wurtzite GaN, phosphorus–vacancy complex (P_N–V_N), charge 0, Cs symmetry, local vibrational mode: the highest of 3, mainly a stretch of Ga-P, in a phonon gap by r2SCAN => fraction of the mode's kinetic energy localized on the defect's P atom 0.74, kinetic energy fraction of the mode localized on a Ga neighbor at 2.21 Å from the defect P 0.17, kinetic energy fraction of the mode localized on a Ga neighbor at 2.26 Å from the defect P 0.04, vibration angle of the defect's P atom with respect to the c-axis 52 °